Simulation summary

ZnSe (F-43m) with In on 6.25% of the Zn sites (1.4×10²¹ cm⁻³), periodic array of neutral dopants, at the undoped r2SCAN lattice, no spin-orbit coupling
functional: HSE06 on r²SCAN geometries
remark: not checked against measurements; its carriers are neither clearly free nor bound
mean energy of the minority-spin In s level in the conduction band (above the valence band edge): 3.25 eV
bottom of the minority-spin In s level in the conduction band (above the valence band edge): 3.13 eV
top of the minority-spin In s level in the conduction band (above the valence band edge): 3.29 eV
filling of the minority-spin In s level in the conduction band: 0.0 %
share on In of the minority-spin In s level in the conduction band: 37 %